Simulation summary

aluminium arsenide (AlAs), at 2 gigapascals; r2SCAN; hole effective mass mh* harmonically averaged over directions 0.275 m₀
Al1 In1 N2 in P3m1; r2SCAN; hole effective mass mh* harmonically averaged over directions 0.493 m₀
hexagonal La2O2S in P-3m1, at 8 GPa; PBEsol; hole effective mass mh* harmonically averaged over directions 1.579 m₀; polycrystalline shear modulus in the Voigt-Reuss-Hill approximation 59.73 GPa; isotropic Young's modulus in the Voigt–Reuss–Hill (VRH) scheme 157.2 GPa; elastic stiffness constant C11 217.8 GPa; elastic stiffness constant C12 118.5 GPa
Cd1 O2 Zn1 in P-4m2; r2SCAN; hole effective mass mh* harmonically averaged over directions 0.226 m₀
rhombohedral barium titanium oxide, +3% strain along the [0001] axis, no transverse cell relaxation; PBEsol (remark: doubtful); hole effective mass mh* harmonically averaged over directions 1.261 m₀
Li1 N2 Na1 O6 in R-3; PBE (remark: doubtful); hole effective mass mh* harmonically averaged over directions 8.618 m₀
Al1 Ga1 N2 in P3m1, under biaxial strain of -1% in the (11-20) plane; PBEsol+D3; hole effective mass mh* harmonically averaged over directions 0.719 m₀
Cd1 Se1 Te2 Zn2 in I-4m2; PBE; hole effective mass mh* harmonically averaged over directions 0.161 m₀
CsCl-type CsBr in Pm-3m, at 8 GPa; r²SCAN+D3(BJ); hole effective mass mh* harmonically averaged over directions 0.789 m₀
Al1 B2 N2 P1 in I-4m2, under biaxial strain of -2.4% in the (001) plane; PBEsol (remark: doubtful); hole effective mass mh* harmonically averaged over directions 0.340 m₀
Al1 B1 N1 P1 in P3m1, -1% strain applied along the [11-20] axis; rSCAN; hole effective mass mh* harmonically averaged over directions 0.374 m₀
Al1 N3 Sc2 in I4/mmm; optB88-vdW; hole effective mass mh* harmonically averaged over directions 0.347 m₀
BN in F-43m, -1% biaxial strain in the (110) plane; GLLB-SC; hole effective mass mh* harmonically averaged over directions 0.574 m₀
rock-salt SrO in Fm-3m, +2.25% biaxial strain in the (001) plane, other dimensions held; LDA; hole effective mass mh* harmonically averaged over directions 0.809 m₀; strain energy 11.88 meV atom⁻¹; mean in-plane stress (negative in compression) 5.045 GPa
Ga1 In1 N2 in R-3m; r2SCAN; hole effective mass mh* harmonically averaged over directions 0.602 m₀
B2 N1 P1 in P3m1, under biaxial strain of -0.75% in the (0001) plane; r2SCAN; hole effective mass mh* harmonically averaged over directions 0.295 m₀